Calculations on the (100) surface of PtIn₅ [P2₁/m, No. 11] (film thickness 8.3 Å) with GGA-PBEsol yield a theoretical E_gap of 0.0 eV.
With HSE06, we obtain for HfPdCu [I4mm, No. 107] a theoretical E_gap of 0.0 eV.